DFT results

crystal, symmetry, system, functional, remark, ΔEf [eV]
Zr₆HfN₇, C2/m, "V_N× (site 4 of 4), 28-atom cell, μi = μi(pure element)", HSE06, doubtful: it includes the strain energy of another functional's geometry, 3.23